Computed values

Within PBEsol with spin–orbit coupling, L12 ZrPt3 (Pm-3m) is found to have a ħω_ph at 50% of cumulative ρ(77 K) of 13 meV. Within r2SCAN, Zr3Si2 (P4/mbm) is found to have a ħω_ph at 50% of cumulative ρ(77 K) of 19 meV. Within r2SCAN, SnV$_6$Sb (Pm$\bar{3}$) is found to have a ħω_ph at 50% of cumulative ρ(77 K) of 11 meV. Within r2SCAN, tetragonal DyIr₂Si₂ (I4/mmm, No. 139) is found to have a ħω_ph at 50% of cumulative ρ(77 K) of 12 meV. AlB2-type hafnium diboride (P6/mmm) was studied in r2SCAN, where its ħω_ph at 50% of cumulative ρ(77 K) equals 21 meV. Ca2NiPdZn (Imm2) was studied in r2SCAN, where its ħω_ph at 50% of cumulative ρ(77 K) equals 12 meV. Nb$_3$Ba$_4$O$_{10}$ (I4/mmm) was studied in r2SCAN, where its ħω_ph at 50% of cumulative ρ(77 K) equals 13 meV. OsDyB$_2$ (Pnma) was studied in r2SCAN, where its ħω_ph at 50% of cumulative ρ(77 K) equals 14 meV. Hf$_4$BN$_3$ (Pm$\bar{3}$m) was studied in r2SCAN, where its ħω_ph at 50% of cumulative ρ(77 K) equals 12 meV. Within r2SCAN, Al$_3$Dy$_2$Si$_2$ (C2/m) is found to have a ħω_ph at 50% of cumulative ρ(77 K) of 15 meV. Within r2SCAN, GaLa$_2$P (Cmcm) is found to have a ħω_ph at 50% of cumulative ρ(77 K) of 10 meV. Within r2SCAN, Ti$_2$Ge$_3$Si (C222$_1$) is found to have a ħω_ph at 50% of cumulative ρ(77 K) of 18 meV. ZnRu$_2$Sc$_3$ (P4/mmm) was studied in r2SCAN, where its ħω_ph at 50% of cumulative ρ(77 K) equals 12 meV. Within r2SCAN, HfGeS (P4/nmm) is found to have a ħω_ph at 50% of cumulative ρ(77 K) of 15 meV. Within PBEsol with spin–orbit coupling, Zr$_5$SiSb$_3$ (P6$_3$/mcm) is found to have a ħω_ph at 50% of cumulative ρ(77 K) of 16 meV. orthorhombic NdRe₄Si₂ (Pnnm, No. 58) was studied in PBEsol, where its ħω_ph at 50% of cumulative ρ(77 K) equals 13 meV. Within r2SCAN, MoB$_3$ (molybdenum triboride) (R$\bar{3}$m) is found to have a ħω_ph at 50% of cumulative ρ(77 K) of 28 meV. TlPdSm (P$\bar{6}$2m) was studied in r2SCAN, where its ħω_ph at 50% of cumulative ρ(77 K) equals 8.6 meV. Within r2SCAN, eta-Ni$_3$Ti is found to have a ħω_ph at 50% of cumulative ρ(77 K) of 21 meV. Within r2SCAN, LaIrGe (I41md) is found to have a ħω_ph at 50% of cumulative ρ(77 K) of 8.3 meV. Within r2SCAN, OsHo$_2$Ge$_2$ (C2/m) is found to have a ħω_ph at 50% of cumulative ρ(77 K) of 11 meV. Within r2SCAN, Pd$_7$Se$_4$ (P2$_1$2$_1$2) is found to have a ħω_ph at 50% of cumulative ρ(77 K) of 9.7 meV. Within r2SCAN, Nb$_3$Se$_4$ (P6$_3$/m) is found to have a ħω_ph at 50% of cumulative ρ(77 K) of 11 meV. Y3NiPt2Zn3 (P-62m) was studied in PBEsol with spin–orbit coupling, where its ħω_ph at 50% of cumulative ρ(77 K) equals 11 meV.